Calculated properties

bare RuAl(110), surface Ru atom (bonded to H, 6 Al and 4 Ru, and to C of the adsorbate; 0.2 Å above the adsorbate-free surface's top heavy atom; one of 2 alike) beside reacted CoCp2 (split into C10H8Co (on Ru) and 2 × H (on Ru)), coverage 1.00 per nm² by PBEsol ΔSCF on r²SCAN+rVV10 geometries (remark: its lab check passed, but had no case like this; other products may be lower) -> Ru 3d5/2 binding energy shift relative to the substrate peak 0.41 eV